SevenNet-l3i5 (machine-learned potential) run on Hf2MnRh (space group P4/mmm), under uniaxial strain of -1.6% in the [110] direction finished: lowest Γ-point phonon frequency excluding acoustic modes (imaginary reported as negative) = 22.63 cm-1